CsCrTeO6 in P312
functional: r2SCAN
hole mass (in the ab plane): 7.0 m_e

ordered Ba0.5Ca0.5S in No. 166
functional: r2SCAN+rVV10
hole mass (in the ab plane): 0.99 m_e
hole mass (along c): 0.76 m_e

Dy3O7Re in No. 20
functional: r2SCAN
hole mass (along c): 1.6 m_e
hole mass (along b): 4.6 m_e
hole mass (along a): 7.8 m_e

ordered K1.5Na0.5AgH3 in No. 164
functional: r2SCAN
hole mass (in the ab plane): 1.3 m_e
hole mass (along c): 5.8 m_e

ordered Cs0.75Rb0.25F in No. 139
functional: r2SCAN
hole mass (in the ab plane): 1.6 m_e
hole mass (along c): 9.4 m_e

BiBr4Te2 in No. 2
functional: r2SCAN+rVV10
hole mass (at 16° from [11−1]): 2.5 m_e
hole mass (at 20° from [011]): 5.3 m_e
hole mass (at 16° from [1−11]): 7.0 m_e

UPuO4 in R-3m
functional: r2SCAN+U
hole mass (in the ab plane): 2.3 m_e
hole mass (along c): 5.1 m_e

BaCl8Sn2V in No. 2
functional: r2SCAN+U+rVV10
hole mass (at 13° from [110]): 43 m_e

BaGa2I4 in No. 12
functional: r2SCAN+rVV10
hole mass (at 22° from [10−1]): 0.79 m_e
hole mass (at 22° from [101]): 2.7 m_e
hole mass (along b): 3.5 m_e

Ca2ZnP2 in P21/c
functional: r2SCAN
hole mass (at 24° from the normal to the ab plane): 0.51 m_e
hole mass (along b): 0.85 m_e
hole mass (at 14° from [10−1]): 0.95 m_e

H2Pb2Se4 in No. 1
functional: r2SCAN+rVV10
hole mass (at 9° from [101]): 0.32 m_e
hole mass (at 23° from the normal to the bc plane): 0.58 m_e
hole mass (at 15° from the normal to the ac plane): 1.1 m_e

C11H8N2 in No. 9
functional: r2SCAN+rVV10
hole mass (along b): 2.4 m_e
hole mass (along c): 11 m_e

BaCu4O17P4Ti in No. 129
functional: r2SCAN
hole mass (in the ab plane): 15 m_e
hole mass (along c): 20 m_e

CeF9Na2Rb3 in No. 164
functional: r2SCAN
hole mass (in the ab plane): 5.5 m_e

CsTlCeF6 in P312
functional: r2SCAN
hole mass (in the ab plane): 44 m_e
hole mass (along c): 18 m_e

Rb3NaCe2Se6 in C2/m
functional: r2SCAN+rVV10
hole mass (along b): 2.2 m_e
hole mass (at 4° from a): 2.2 m_e
hole mass (at 4° from the normal to the ab plane): 11 m_e